DFT results

Compound, Space group, Case, Functional, Adsorption energy of COOH in the random phase approximation [eV]
BiPd2Te2, No. 194, "(0001) surface, sites: 1", "RPA, on RPBE's structures", 0.85